First-principles data

formula	symmetry	system	method	result
YbPdIn	P-62m, No. 189	-	r²SCAN	shear modulus G 26.7 GPa; elastic modulus (E) 71.9 GPa; Poisson coefficient 0.35; density ρ 10 g/cm^3; bulk modulus 78.5 GPa; universal anisotropy index (5G_V/G<sub>R</sub> + K<sub>V</sub>/K<sub>R</sub> − 6) 0.84
Cu<sub>2</sub>InSnS<sub>4</sub>	I-42m, No. 121	-	r²SCAN	Cu 3d electron count per atom (filled states) 9.7; normalized first moment of the occupied Cu 3d projected density of states about E<sub>F</sub> -2.41 eV; In 5s electron count per atom (filled states) 1.0; normalized first moment of the occupied In 5s projected density of states about E<sub>F</sub> -7.70 eV; In 5p electron count per atom (filled states) 1.5; Sn 5s electron count per atom (filled states) 1.7
Sc3Ru2RhAl3	P-62m	-	r²SCAN	CIELAB lightness L* 83; CIELAB a* 0.00; b* 2; colour coordinate C* (CIELAB) 2
SeS<sub>2</sub>	C2, No. 5	-	r²SCAN + spin-orbit coupling	bandgap (r2SCAN, SOC included) 1.66 eV
Au<sub>3</sub>Se<sub>5</sub>	P1, No. 1	-	r²SCAN+rVV10	avg. Bader vol. (Au) 23.3 Å^3; avg. Bader vol. (Se) 26.3 Å^3
ordered Pd<sub>2</sub>Sb<sub>0.5</sub>P<sub>0.5</sub>	Cmc2<sub>1</sub>, No. 36	-	r²SCAN	CIELAB lightness L* 80; CIELAB a* 1; b* 6; colour coordinate C* (CIELAB) 6
ordered LiI<sub>0.5</sub>Br<sub>0.25</sub>Cl<sub>0.25</sub>	Pmn2<sub>1</sub>, No. 31	-	r²SCAN+rVV10	E(VB) − E(VB−1) 0.01 eV
TiFeSi<sub>2</sub>	Pbam, No. 55	-	r²SCAN	Néel transition temperature 218 K; T<sub>MFA</sub> 550 K; Weiss temperature 313 K; spin wave (SW) bandwidth W<sub>SW</sub> 366 meV; highest magnon speed 26 km s⁻¹; velocity of the slowest spin waves 18 km s⁻¹
NbRuIr<sub>2</sub>	P4/mmm, No. 123	-	r²SCAN	shortest Ir–Ir distance 2.74 Å; NN Nb–Ru separation 2.74 Å
Hf<sub>6</sub>MnRu<sub>5</sub>	Immm, No. 71	ruthenium-99 Mössbauer spectra	r²SCAN	⟨δ⟩ relative to Ru metal -0.06 mm/s
Rb<sub>5</sub>GeP<sub>3</sub>	Pnma, No. 62	-	HSE06	theoretical smallest direct gap 1.64 eV; theoretical E<sub>g</sub> (with SOC) 1.46 eV
Pt<sub>5</sub>CuZn<sub>6</sub>	Cmmm, No. 65	-	r²SCAN	formation energy from the elements -0.5 eV atom⁻¹
BaRuGe<sub>3</sub>	I4mm, No. 107	-	r²SCAN	reflectance at 450 nm 38 %; reflectance at 550 nm 53 %; reflectance at 633 nm 63 %; reflectance at 650 nm 63 %
FeNi<sub>6</sub>Sn	P-6m2, No. 187	-	r²SCAN	Fe local moment 3.29 μ_B
SrCo<sub>2</sub>AsP	I4mm, No. 107	-	r²SCAN	Curie temp. 110 K; T<sub>MFA</sub> 132 K; Weiss temperature 132 K; spin wave (SW) bandwidth W<sub>SW</sub> 178 meV
TlNbB2O6	Pna21	-	r²SCAN	shear modulus G 26.2 GPa; elastic modulus (E) 63.9 GPa; Poisson coefficient 0.22; density ρ 5.03 g/cm^3; bulk modulus 37.8 GPa; universal anisotropy index (5G_V/G<sub>R</sub> + K<sub>V</sub>/K<sub>R</sub> − 6) 1.8